Cu2KI3 (space group Cmcm, #63) by r2SCAN+rVV10 → crystallographic density Dx 4.75 g/cm^3, energy relative to competing phases 28 meV/atom, cohesive energy 2.92 eV per atom
olivine-type LuNaSiO4 by HSE06 hybrid DFT → mean atomic volume 13 Å3/atom
VOCl (space group Pmmn) by r2SCAN+rVV10 → crystallographic density Dx 3.49 g/cm^3, energy relative to competing phases -4 meV/atom, cohesive energy 5.30 eV per atom; vs lab value: density = 3.44 g/cm³ (FeOCl type, 298 K, pycnometer)
MnZrSiH (space group P4/nmm, #129) by DFT (PBE) → compression modulus 154 GPa